r²SCAN+rVV10 run on C7H9NO in Pc finished: E_f = -0.21 eV atom⁻¹
r²SCAN+rVV10 run on CrSe6Tl2Zr2 in C2/m finished: E_f = -1.11 eV atom⁻¹
r²SCAN run on C3Cr2LaY in Cm finished: E_f = -0.25 eV atom⁻¹
r²SCAN run on Ge7Ni2Y3 in Cmmm finished: E_f = -0.63 eV atom⁻¹
r²SCAN+rVV10 run on Ba2SrAg3Bi4 in P-4m2 finished: E_f = -0.62 eV atom⁻¹
r²SCAN run on MnRu4Ge3 in I4/mmm finished: E_f = -0.27 eV atom⁻¹
r²SCAN run on NiZn2 in Pnma finished: E_f = -0.19 eV atom⁻¹
r²SCAN+rVV10 run on K2Na2S4U in C2/m finished: E_f = -1.54 eV atom⁻¹